Simulation summary

* magnesium at the Σ13 (320)[001] symmetric tilt boundary of face-centered cubic Cu, substituting for Cu 1.3 Å from the boundary plane, one solute atom per 0.69 nm²: r2SCAN (remark: this method missed its lab check) segregation energy relative to a substitutional site in bulk Cu (negative = favorable segregation) -0.15 eV
* Ag at the coincidence interface of Cu(111) with Ta-terminated WC-type TaN(0001), one solute atom per 0.66 nm², matched at 4:3 surface cells, rotated by 30°, TaN strained by -0.6% and -0.6%: r2SCAN (remark: not checked against measurements; an idealized interface, with no sites tried inside the TaN) ΔE_seg for the most stable segregation site, bulk Cu substitutional reference (negative = attractive) -0.02 eV